Within r2SCAN, hexagonal Zr3Pd3Al2 (space group #193) is found to have a mean net atomic charge of Zr from Bader analysis of 1.38 e, a mean net atomic charge of Pd from Bader analysis of -2.09 e and a mean net atomic charge of Al from Bader analysis of 1.07 e.